When P2S5 (phosphorus pentasulfide) (space group Fdd2, #43) is calculated with TASK, the theoretical bandgap energy is 3.05 eV. We ran HSE on Cu2CdSiTeSe3 (space group Cm, #8) and found that its theoretical bandgap energy is 1.38 eV.